Calculated properties

r2SCAN+SOC predicts that Pd_In× in tetragonal In₂Pd₉Y (space group P4/mmm) (24-atom host supercell, chemical potentials taken from the elemental phases) (remark: doubtful: it includes the strain energy of another functional's geometry) has a defect formation enthalpy ΔH_f of 2.05 eV.
PBEsol predicts that a neutral Ag vacancy (4-fold site) in SrAg5Se4 (space group Immm) (30-atom cell, from the pure elements) has a defect formation enthalpy ΔH_f of 0.53 eV.